Simulation summary

At the r2SCAN level, Y2RuRh (space group P4/mmm) shows an average Bader charge of Y of 1.56 e, an average Bader charge of Ru of -1.54 e and an average Bader charge of Rh of -1.57 e.